{"formula": "bare monoclinic HfO2(001)", "case": "surface Hf atom (bonded to 4 O and 2 H, and to Si of the adsorbate; 0.8 Å below the adsorbate-free surface's top heavy atom) beside intact adsorbed SiH4, coverage 0.95 per nm²", "xc": "r²SCAN+rVV10", "remark": "the surface is metastable, as it has a lower form; at best metastable, as a reacted form is lower; a bond of the surface opens", "shortest bond length Hf-O [Å]": 1.90, "longest bond length Hf-O [Å]": 2.19, "shortest bond length Hf-H [Å]": 2.05, "longest bond length Hf-H [Å]": 2.08, "bond length Hf-Si (to the adsorbate) [Å]": 2.93}
{"formula": "water molecule added to amorphous gallium–zinc oxide (Ga:Zn = 2:1), either intact or as two hydroxyl groups", "case": "averaged over sites lining the voids", "xc": "DD-PBE0", "remark": "a learned potential made the glass; not checked against measurements, and a related check on crystals missed", "energy as two hydroxyls less that as the whole molecule [eV]": -0.25}
{"formula": "rutile germanium dioxide", "case": "iridium substituting for germanium, charge +1, spin 1, about D2h symmetry, nucleus: Ge with 6 O at 1.85 to 1.92 Å, 2.94 Å from the atom with the most spin, mean of 2 alike", "xc": "r²SCAN on HSE06 geometries", "quadrupole coupling eQVzz/h of ⁷³Ge [MHz]": 19.7, "net spin on the atom (in its Voronoi cell) [electrons]": -0.003}
{"formula": "monoclinic zirconia", "sg": "No. 14", "case": "niobium substituting for zirconium, charge 0, spin 1/2, about C1 symmetry, nucleus: O with 1 Nb at 2.05 Å and 2 Zr at 2.05 to 2.17 Å, 2.05 Å from the atom with the most spin", "xc": "r²SCAN on HSE06 geometries", "remark": "in a test radical the isotropic part was over 25% off the all-electron value", "isotropic ¹⁷O hyperfine coupling a [MHz]": -0.22, "axial ¹⁷O hyperfine coupling b (A∥ = a + 2b) [MHz]": -3.19}
{"formula": "aqueous oxidation of the Si-Si bond of SiF-Si at a corner of a ten-atom cage cut from silicon and capped with H, as on a (111) face (a cluster model of silicon) by peracetic acid with HF", "case": "3 extra explicit H2O, preassociated etchant at 1 mol/L, multistep oxidation", "xc": "ωB97M-V/C-PCM//B3LYP-D4", "remark": "this method missed its lab check", "Gibbs energy barrier at 25 °C (largest rise from the reactants or any minimum reached first) [kJ/mol]": 93.8, "log10 of the Eyring rate per bond in s⁻¹ (25 °C, 1 mol/L of preassociated etchant)": -3.6}
{"formula": "Ni(CH₂CHCH)(ads) → Ni(ads) + CH₂CHCH(ads) on NiAl(110), mixed Al/Ni termination, Al(CH₃) precoverage 6.4 nm⁻²", "case": "simulation cell of 0.94 nm² in the surface plane", "xc": "r²SCAN+rVV10//rev-vdW-DF2", "remark": "the same calculation in rev-vdW-DF2 missed its lab check on clean surfaces' barriers; the layer rearranges into a higher form than its reference, and a lower one may exist; an adsorbed state may be short-lived", "activation barrier from the adsorbed reactant [eV]": 0.55, "reverse activation barrier from the separately adsorbed products [eV]": 0.77}
{"formula": "Nb(CH₃)₃Cl₂* + H* → Nb(CH₃)₂Cl₂* + CH₄* step on Si-terminated NbSi₂(10-12) bearing a H precoverage of 9.8 atoms per nm²", "case": "simulation cell of 1.53 nm² in the surface plane", "xc": "optB88-vdW//rev-vdW-DF2", "remark": "the same calculation in rev-vdW-DF2 missed its lab check on clean surfaces' barriers; the layer rearranges into a higher form than its reference, and a lower one may exist", "activation barrier from the separately adsorbed reactants [eV]": 0.45, "energy of the transition state less that on the clean surface, both relative to the gas [eV]": 0.46}
{"formula": "Zn₂SnO₄ (P₄₁₂₂) doped with 3.1×10^21 cm^-3 W on Zn sites (12.5% substitution)", "case": "charge-neutral periodic doping, site bonded to 6 oxygen atoms, cell fixed to the undoped r2SCAN lattice, dopant site symmetry 2, no spin-orbit interaction", "xc": "DFT (r2SCAN)", "remark": "the same calculation in HSE06 missed its lab check", "rise of the absorption edge (undoped host with as many electrons in rigid bands) [eV]": 1.912, "optical effective mass (undoped host with as many electrons in rigid bands) [m_e]": 0.591, "unscreened plasma energy (undoped host with as many electrons in rigid bands) [eV]": 2.68}